Relaxed structures from a DFT study of interstitial O at the 1/2⟨110⟩ 60° dislocation in Al (Fm-3m)

They can include metastable forms and reference structures, such as a clean host or a free molecule. Learned potentials proposed many of the starting structures, and made any amorphous part.

The defect in the dipole's cell (Al630O), relaxed in PBEsol with the first 420 atoms held:
631
Lattice="43.3893 0 -0.7098 1.2841 27.7781 0.7352 0 0 8.5178" pbc="T T T"
Al 20.826 1.059 -0.305
Al 42.283 10.453 -0.291
Al 39.009 12.646 -0.262
Al 22.583 3.271 -0.233
Al 24.313 5.518 -0.17
Al 40.767 8.048 -0.192
Al 37.442 10.248 -0.186
Al 37.671 3.33 -0.068
Al 29.294 5.449 -0.14
Al 34.268 5.519 -0.109
Al 39.254 5.678 -0.104
Al 26.018 7.792 -0.125
Al 30.944 7.769 -0.119
Al 21.109 7.94 -0.125
Al 35.867 7.873 -0.133
Al 27.684 10.086 -0.096
Al 22.811 10.21 -0.08
Al 41.154 1.187 -0.003
Al 42.734 3.523 -0.03
Al 24.48 12.485 -0.044
Al 2.209 8.272 0.344
Al 3.698 10.674 0.251
Al 0.896 5.864 0.652
Al 2.873 1.386 0.794
Al 4.491 3.717 0.83
Al 44.328 24.488 0.819
Al 8.019 1.49 0.991
Al 42.991 15.171 1.014
Al 18.273 1.177 1.109
Al 13.153 1.408 1.09
Al 9.747 3.768 1.118
Al 6.125 5.994 1.135
Al 41.42 12.756 1.096
Al 20.053 3.373 1.179
Al 14.944 3.61 1.175
Al 21.814 5.596 1.242
Al 43.195 8.152 1.166
Al 39.868 10.345 1.187
Al 26.805 5.466 1.262
Al 31.78 5.468 1.298
Al 36.758 5.592 1.316
Al 16.768 5.804 1.251
Al 41.759 5.77 1.322
Al 11.492 6.012 1.274
Al 28.48 7.762 1.299
Al 33.406 7.808 1.298
Al 23.559 7.853 1.292
Al 18.676 8.045 1.302
Al 38.322 7.954 1.264
Al 13.914 8.303 1.338
Al 25.244 10.131 1.331
Al 30.127 10.079 1.312
Al 35.008 10.167 1.269
Al 40.196 3.424 1.367
Al 9.278 8.399 1.398
Al 20.391 10.314 1.353
Al 15.6 10.571 1.396
Al 22.07 12.585 1.393
Al 17.28 12.84 1.433
Al 10.841 10.766 1.463
Al 12.485 13.056 1.479
Al 18.94 15.113 1.468
Al 14.131 15.335 1.505
Al 9.285 15.421 1.545
Al 20.624 17.385 1.509
Al 15.8 17.611 1.541
Al 2.543 26.828 1.519
Al 4.59 8.361 1.597
Al 6.091 10.733 1.584
Al 7.673 13.087 1.55
Al 4.438 15.35 1.617
Al 1.169 17.57 1.647
Al 6.042 17.709 1.586
Al 10.927 17.733 1.557
Al 2.744 19.945 1.594
Al 17.502 19.881 1.586
Al 12.593 20.028 1.586
Al 7.667 20.05 1.58
Al 19.306 22.127 1.638
Al 4.342 22.299 1.57
Al 14.298 22.302 1.631
Al 9.317 22.37 1.6
Al 5.97 24.639 1.578
Al 7.621 26.969 1.622
Al 2.851 12.971 1.67
Al 16.026 24.549 1.694
Al 10.992 24.67 1.651
Al 12.698 26.944 1.728
Al 1.298 10.569 1.763
Al 17.784 26.762 1.766
Al 1.9 3.621 2.147
Al 0.314 1.288 2.159
Al 3.465 5.945 2.217
Al 43.389 26.731 2.198
Al 5.437 1.463 2.298
Al 43.678 19.864 2.326
Al 7.12 3.751 2.441
Al 43.83 12.869 2.449
Al 20.826 1.059 2.534
Al 15.714 1.298 2.523
Al 10.59 1.477 2.476
Al 42.283 10.453 2.548
Al 22.583 3.271 2.606
Al 17.508 3.488 2.596
Al 12.357 3.721 2.583
Al 40.767 8.048 2.648
Al 39.009 12.646 2.577
Al 29.294 5.449 2.7
Al 24.312 5.518 2.669
Al 34.268 5.519 2.73
Al 19.304 5.694 2.663
Al 39.254 5.678 2.736
Al 14.176 5.92 2.684
Al 8.78 6.023 2.666
Al 26.018 7.792 2.714
Al 30.943 7.769 2.72
Al 21.109 7.94 2.714
Al 35.867 7.873 2.706
Al 16.274 8.166 2.736
Al 27.684 10.086 2.743
Al 37.442 10.248 2.653
Al 41.154 1.187 2.837
Al 37.671 3.33 2.771
Al 42.734 3.523 2.809
Al 11.592 8.408 2.785
Al 22.811 10.21 2.76
Al 17.988 10.436 2.791
Al 13.221 10.698 2.846
Al 24.48 12.485 2.796
Al 19.672 12.708 2.832
Al 6.946 8.365 2.88
Al 8.466 10.761 2.934
Al 14.886 12.964 2.875
Al 10.078 13.096 2.929
Al 21.332 14.981 2.868
Al 16.541 15.235 2.907
Al 11.711 15.399 2.942
Al 18.22 17.507 2.947
Al 5.264 13.044 3.023
Al 6.861 15.402 2.995
Al 3.602 17.651 3.031
Al 8.484 17.739 2.988
Al 13.367 17.689 2.969
Al 19.935 19.776 2.998
Al 5.204 20.01 3.003
Al 15.051 19.967 3.008
Al 10.131 20.057 3.002
Al 1.852 22.226 2.984
Al 6.83 22.35 3.002
Al 11.806 22.353 3.037
Al 3.457 24.572 2.968
Al 8.481 24.676 3.034
Al 5.082 26.911 2.983
Al 3.698 10.674 3.091
Al 2.017 15.271 3.087
Al 16.796 22.224 3.058
Al 18.557 24.448 3.121
Al 13.506 24.626 3.097
Al 10.161 26.978 3.105
Al 2.209 8.272 3.184
Al 20.337 26.644 3.191
Al 15.237 26.868 3.173
Al 0.896 5.864 3.491
Al 2.873 1.386 3.633
Al 4.491 3.717 3.669
Al 44.328 24.488 3.658
Al 8.019 1.49 3.83
Al 18.273 1.177 3.948
Al 13.153 1.408 3.929
Al 41.42 12.756 3.935
Al 42.991 15.171 3.853
Al 20.053 3.373 4.018
Al 14.944 3.61 4.014
Al 9.747 3.768 3.958
Al 6.125 5.994 3.974
Al 43.195 8.152 4.005
Al 39.868 10.345 4.027
Al 26.805 5.466 4.102
Al 31.78 5.468 4.137
Al 21.814 5.596 4.082
Al 16.768 5.804 4.09
Al 11.492 6.012 4.114
Al 28.48 7.762 4.138
Al 33.406 7.808 4.137
Al 23.559 7.853 4.131
Al 18.676 8.045 4.142
Al 38.322 7.954 4.104
Al 35.008 10.167 4.108
Al 40.196 3.424 4.206
Al 36.758 5.592 4.155
Al 41.759 5.77 4.161
Al 13.914 8.303 4.177
Al 9.278 8.399 4.238
Al 25.244 10.131 4.17
Al 30.127 10.079 4.152
Al 20.391 10.314 4.192
Al 15.6 10.571 4.235
Al 22.07 12.585 4.233
Al 10.841 10.766 4.302
Al 17.28 12.84 4.272
Al 12.485 13.056 4.318
Al 18.94 15.113 4.308
Al 14.131 15.335 4.344
Al 20.624 17.385 4.349
Al 4.59 8.361 4.436
Al 6.091 10.733 4.423
Al 7.673 13.087 4.389
Al 9.285 15.421 4.384
Al 15.8 17.611 4.38
Al 6.042 17.709 4.425
Al 10.927 17.733 4.397
Al 2.744 19.945 4.433
Al 17.502 19.881 4.426
Al 12.593 20.028 4.425
Al 7.667 20.05 4.419
Al 4.342 22.299 4.409
Al 9.317 22.37 4.44
Al 5.97 24.639 4.417
Al 2.543 26.828 4.358
Al 2.851 12.971 4.509
Al 4.438 15.35 4.456
Al 1.169 17.57 4.487
Al 19.306 22.127 4.477
Al 14.298 22.302 4.47
Al 16.026 24.549 4.533
Al 10.992 24.67 4.49
Al 7.621 26.969 4.461
Al 1.298 10.569 4.602
Al 17.784 26.762 4.605
Al 12.698 26.944 4.567
Al 0.314 1.288 4.998
Al 1.9 3.621 4.986
Al 43.389 26.731 5.037
Al 5.437 1.463 5.137
Al 3.465 5.945 5.056
Al 43.678 19.864 5.165
Al 10.59 1.477 5.316
Al 7.12 3.751 5.281
Al 43.83 12.869 5.289
Al 20.826 1.059 5.374
Al 15.714 1.298 5.362
Al 22.583 3.271 5.445
Al 17.508 3.488 5.436
Al 12.357 3.721 5.422
Al 42.283 10.453 5.387
Al 39.009 12.646 5.417
Al 29.294 5.449 5.539
Al 24.312 5.518 5.508
Al 19.304 5.694 5.502
Al 14.176 5.92 5.523
Al 8.78 6.023 5.506
Al 35.867 7.873 5.545
Al 40.767 8.048 5.487
Al 37.442 10.248 5.493
Al 37.671 3.33 5.61
Al 42.734 3.523 5.648
Al 34.268 5.519 5.57
Al 39.254 5.678 5.575
Al 26.018 7.792 5.553
Al 30.944 7.769 5.56
Al 21.109 7.94 5.553
Al 16.274 8.166 5.576
Al 11.592 8.408 5.624
Al 27.684 10.086 5.582
Al 22.811 10.21 5.599
Al 17.988 10.436 5.63
Al 24.48 12.485 5.635
Al 41.154 1.187 5.676
Al 6.946 8.365 5.72
Al 13.221 10.698 5.685
Al 19.672 12.708 5.671
Al 14.886 12.964 5.714
Al 21.332 14.981 5.707
Al 16.541 15.235 5.746
Al 8.466 10.761 5.773
Al 10.078 13.096 5.768
Al 6.861 15.402 5.835
Al 11.711 15.399 5.781
Al 18.22 17.507 5.787
Al 8.484 17.739 5.827
Al 13.367 17.689 5.809
Al 19.935 19.776 5.837
Al 5.204 20.01 5.842
Al 15.051 19.967 5.847
Al 10.131 20.057 5.841
Al 1.852 22.226 5.823
Al 6.83 22.35 5.841
Al 3.457 24.572 5.807
Al 5.082 26.911 5.823
Al 3.698 10.674 5.93
Al 5.264 13.044 5.863
Al 2.017 15.271 5.926
Al 3.602 17.651 5.871
Al 16.796 22.224 5.897
Al 11.806 22.353 5.877
Al 13.506 24.626 5.936
Al 8.481 24.676 5.873
Al 10.161 26.978 5.945
Al 2.209 8.272 6.023
Al 18.557 24.448 5.96
Al 20.337 26.644 6.031
Al 15.237 26.868 6.012
Al 0.896 5.864 6.33
Al 2.873 1.386 6.472
Al 4.491 3.717 6.508
Al 44.328 24.488 6.497
Al 8.019 1.49 6.669
Al 42.991 15.171 6.692
Al 18.273 1.177 6.787
Al 13.153 1.408 6.769
Al 9.747 3.768 6.797
Al 6.125 5.994 6.814
Al 43.195 8.152 6.845
Al 41.42 12.756 6.775
Al 20.053 3.373 6.858
Al 14.944 3.61 6.853
Al 26.805 5.466 6.941
Al 21.814 5.596 6.921
Al 16.768 5.804 6.929
Al 38.322 7.954 6.943
Al 35.008 10.167 6.948
Al 39.868 10.345 6.866
Al 40.196 3.424 7.046
Al 31.78 5.468 6.976
Al 36.758 5.592 6.995
Al 41.759 5.77 7
Al 11.493 6.012 6.953
Al 28.48 7.762 6.977
Al 33.406 7.808 6.976
Al 23.559 7.853 6.971
Al 18.676 8.045 6.981
Al 13.914 8.303 7.016
Al 25.244 10.131 7.01
Al 30.127 10.079 6.991
Al 20.391 10.314 7.032
Al 9.278 8.399 7.077
Al 15.6 10.571 7.074
Al 10.841 10.766 7.142
Al 22.07 12.585 7.072
Al 17.28 12.84 7.112
Al 18.94 15.113 7.147
Al 7.673 13.087 7.228
Al 12.485 13.056 7.157
Al 14.131 15.335 7.183
Al 9.285 15.421 7.223
Al 20.624 17.385 7.188
Al 15.8 17.611 7.219
Al 10.927 17.733 7.236
Al 4.342 22.299 7.248
Al 2.543 26.828 7.197
Al 4.59 8.361 7.275
Al 6.091 10.733 7.262
Al 2.851 12.971 7.348
Al 4.438 15.35 7.295
Al 1.169 17.57 7.326
Al 6.042 17.709 7.265
Al 2.744 19.945 7.273
Al 17.502 19.881 7.265
Al 12.593 20.028 7.264
Al 7.667 20.05 7.258
Al 19.306 22.127 7.316
Al 14.298 22.302 7.31
Al 9.317 22.37 7.279
Al 5.97 24.639 7.256
Al 10.992 24.67 7.33
Al 7.621 26.969 7.301
Al 1.298 10.569 7.442
Al 16.026 24.549 7.372
Al 17.784 26.762 7.445
Al 12.698 26.944 7.406
Al 0.314 1.288 7.838
Al 1.9 3.621 7.826
Al 3.465 5.945 7.895
Al 43.389 26.731 7.876
Al 5.437 1.463 7.977
Al 43.678 19.864 8.005
Al 7.12 3.751 8.12
Al 43.83 12.869 8.128
Al 15.714 1.298 8.202
Al 10.59 1.477 8.155
Al 17.508 3.488 8.275
Al 12.357 3.721 8.262
Al 19.304 5.694 8.341
Al 8.78 6.023 8.345
Al 14.176 5.92 8.362
Al 16.274 8.166 8.415
Al 11.592 8.408 8.464
Al 17.988 10.436 8.47
Al 13.221 10.698 8.524
Al 19.672 12.708 8.511
Al 21.332 14.981 8.546
Al 6.946 8.365 8.559
Al 8.466 10.761 8.613
Al 14.886 12.964 8.553
Al 10.078 13.096 8.607
Al 16.541 15.235 8.586
Al 11.711 15.399 8.621
Al 18.22 17.507 8.626
Al 13.367 17.689 8.648
Al 3.457 24.572 8.647
Al 5.264 13.044 8.702
Al 6.861 15.402 8.674
Al 3.602 17.651 8.71
Al 8.484 17.739 8.667
Al 19.935 19.776 8.677
Al 5.204 20.01 8.681
Al 15.051 19.967 8.687
Al 10.131 20.057 8.68
Al 1.852 22.226 8.663
Al 16.796 22.224 8.737
Al 6.83 22.35 8.681
Al 11.806 22.353 8.716
Al 8.481 24.676 8.713
Al 5.082 26.911 8.662
Al 2.017 15.271 8.766
Al 18.557 24.448 8.8
Al 13.506 24.626 8.776
Al 10.161 26.978 8.784
Al 20.337 26.644 8.87
Al 15.237 26.868 8.852
Al 25.906 0.883 -0.278
Al 30.991 0.846 -0.151
Al 27.617 3.156 -0.196
Al 34.177 12.46 -0.155
Al 32.64 3.18 -0.114
Al 32.57 10.104 -0.124
Al 29.324 12.392 -0.085
Al 30.943 14.703 -0.09
Al 36.065 0.989 -0.048
Al 26.127 14.764 -0.017
Al 29.354 19.358 0.063
Al 26.998 21.813 0.177
Al 32.558 21.817 0.29
Al 28.857 24.025 0.3
Al 23.645 24.221 0.281
Al 25.444 26.422 0.356
Al 30.564 26.358 0.449
Al 34.124 24.079 0.679
Al 35.736 26.429 0.691
Al 37.735 21.959 0.845
Al 39.271 24.3 0.796
Al 40.846 26.633 0.759
Al 41.238 19.768 0.947
Al 42.753 22.14 0.861
Al 39.72 17.364 1.047
Al 23.367 0.958 1.121
Al 38.175 14.948 1.142
Al 36.407 19.553 1.113
Al 28.439 0.855 1.182
Al 25.103 3.196 1.199
Al 36.597 12.543 1.213
Al 34.921 17.135 1.212
Al 33.518 0.899 1.328
Al 30.13 3.142 1.267
Al 35.148 3.242 1.336
Al 31.754 12.406 1.306
Al 33.355 14.761 1.278
Al 38.607 1.087 1.396
Al 26.899 12.418 1.358
Al 28.535 14.713 1.371
Al 23.726 14.86 1.426
Al 30.157 17.023 1.373
Al 31.683 19.425 1.414
Al 25.396 17.131 1.455
Al 27.046 19.42 1.514
Al 22.344 19.655 1.563
Al 29.711 21.75 1.601
Al 24.386 21.908 1.615
Al 26.224 24.115 1.698
Al 21.095 24.335 1.702
Al 31.424 24.04 1.765
Al 28.001 26.348 1.802
Al 22.887 26.529 1.775
Al 33.155 26.322 2.024
Al 35.178 21.858 2.203
Al 36.707 24.196 2.183
Al 41.806 24.395 2.228
Al 38.292 26.53 2.157
Al 40.255 22.048 2.282
Al 42.135 17.471 2.405
Al 38.814 19.662 2.428
Al 40.582 15.059 2.495
Al 37.321 17.244 2.538
Al 25.905 0.879 2.562
Al 27.614 3.157 2.641
Al 35.767 14.841 2.632
Al 30.985 0.839 2.684
Al 32.637 3.176 2.725
Al 32.57 10.102 2.714
Al 34.177 12.46 2.684
Al 32.533 17.069 2.715
Al 34.027 19.442 2.71
Al 36.057 0.984 2.792
Al 29.325 12.392 2.756
Al 30.946 14.711 2.751
Al 26.126 14.763 2.82
Al 27.774 17.041 2.84
Al 23.015 17.253 2.906
Al 29.36 19.358 2.893
Al 24.711 19.526 2.96
Al 27.029 21.819 3.016
Al 32.365 21.796 3.018
Al 21.824 22.017 3.048
Al 28.816 24.054 3.139
Al 23.649 24.219 3.119
Al 25.437 26.426 3.198
Al 30.565 26.332 3.273
Al 34.075 24.035 3.529
Al 35.71 26.412 3.525
Al 39.275 24.3 3.633
Al 40.847 26.633 3.598
Al 37.75 21.954 3.675
Al 42.752 22.141 3.698
Al 41.238 19.769 3.786
Al 39.722 17.364 3.886
Al 36.414 19.542 3.945
Al 28.435 0.857 4.012
Al 23.368 0.958 3.962
Al 25.103 3.196 4.038
Al 38.176 14.948 3.981
Al 34.922 17.135 4.048
Al 30.13 3.141 4.105
Al 31.754 12.406 4.145
Al 36.597 12.543 4.052
Al 33.356 14.76 4.116
Al 33.517 0.894 4.165
Al 38.61 1.088 4.235
Al 35.149 3.242 4.175
Al 26.9 12.417 4.196
Al 28.536 14.711 4.211
Al 30.16 17.027 4.208
Al 23.726 14.86 4.266
Al 25.396 17.13 4.295
Al 27.046 19.418 4.348
Al 31.685 19.442 4.251
Al 22.344 19.656 4.402
Al 29.681 21.763 4.405
Al 24.387 21.908 4.451
Al 26.221 24.116 4.54
Al 21.096 24.335 4.542
Al 31.387 24.058 4.627
Al 28 26.346 4.647
Al 22.888 26.53 4.614
Al 33.148 26.314 4.862
Al 35.262 21.852 5.037
Al 36.724 24.206 5.018
Al 38.301 26.535 4.993
Al 40.258 22.048 5.123
Al 41.806 24.396 5.07
Al 42.134 17.473 5.244
Al 40.581 15.061 5.336
Al 38.815 19.666 5.265
Al 25.905 0.881 5.403
Al 37.319 17.247 5.376
Al 30.986 0.84 5.521
Al 27.616 3.155 5.482
Al 34.177 12.46 5.522
Al 35.766 14.838 5.47
Al 34.035 19.441 5.54
Al 36.067 0.99 5.629
Al 32.639 3.176 5.565
Al 32.571 10.104 5.554
Al 29.324 12.39 5.594
Al 30.943 14.705 5.588
Al 32.534 17.048 5.555
Al 26.127 14.765 5.66
Al 27.777 17.045 5.679
Al 23.016 17.254 5.746
Al 29.357 19.367 5.722
Al 32.598 21.894 5.715
Al 24.714 19.527 5.799
Al 26.984 21.81 5.856
Al 21.825 22.017 5.887
Al 28.839 24.032 5.994
Al 23.647 24.221 5.959
Al 25.445 26.423 6.04
Al 30.543 26.365 6.1
Al 34.139 24.085 6.377
Al 35.742 26.433 6.361
Al 40.848 26.634 6.438
Al 37.752 21.956 6.526
Al 42.751 22.14 6.538
Al 39.271 24.301 6.473
Al 41.237 19.769 6.625
Al 39.72 17.366 6.725
Al 23.368 0.958 6.8
Al 38.173 14.949 6.821
Al 36.419 19.543 6.783
Al 28.437 0.854 6.858
Al 30.131 3.138 6.945
Al 25.102 3.197 6.876
Al 36.598 12.543 6.892
Al 34.926 17.127 6.886
Al 33.535 0.915 7.005
Al 35.152 3.249 7.014
Al 26.899 12.418 7.036
Al 31.753 12.404 6.983
Al 33.356 14.753 6.957
Al 30.159 17.016 7.046
Al 38.608 1.087 7.075
Al 28.534 14.713 7.05
Al 23.726 14.86 7.105
Al 25.399 17.131 7.134
Al 31.689 19.412 7.08
Al 27.041 19.414 7.189
Al 22.346 19.654 7.242
O 31.605 21.363 7.206
Al 29.683 21.748 7.266
Al 24.379 21.909 7.295
Al 26.229 24.113 7.38
Al 21.095 24.335 7.382
Al 31.484 24.218 7.476
Al 28.008 26.34 7.487
Al 22.887 26.529 7.453
Al 33.204 26.376 7.706
Al 38.297 26.531 7.835
Al 35.207 21.843 7.873
Al 36.708 24.196 7.86
Al 41.808 24.397 7.908
Al 40.257 22.05 7.964
Al 42.134 17.472 8.083
Al 38.811 19.668 8.107
Al 40.582 15.061 8.174
Al 37.321 17.247 8.218
Al 35.765 14.841 8.311
Al 32.529 17.046 8.394
Al 34.043 19.412 8.373
Al 27.778 17.045 8.514
Al 23.016 17.254 8.584
Al 24.714 19.525 8.64
Al 21.824 22.017 8.728
